rev-vdW-DF2 gives the reaction Si3H8* → SiH3SiH2* + SiH3* on Si-terminated PtSi(011) (axes b < a < c) precovered with 5.1 F per nm² (supercell area of 1.58 nm²) (remark: the barrier may be too high, as the path starts above the reactants' lowest state; the surface itself rearranges; the layer rearranges into a higher form than its reference, and a lower one may exist) a d(Si–Si) at the saddle point for the bond being cleaved of 2.52 Å, a modulus of the imaginary harmonic frequency of the transition structure on a rigid slab of 286 cm-1, a net atomic Bader charges summed over the adsorbate in the transition state of 0.14 e and a change in forward activation energy on including zero-point energy of -0.05 eV.
rev-vdW-DF2 gives the elementary step SiHSi* + * → SiH* + Si* on Rh(100) a d(Si–Si) at the saddle point for the bond being cleaved of 4.09 Å, a modulus of the imaginary harmonic frequency of the transition structure on a rigid slab of 129 cm-1, a net atomic Bader charges summed over the adsorbate in the transition state of 1.60 e and a change in forward activation energy on including zero-point energy of -0.02 eV.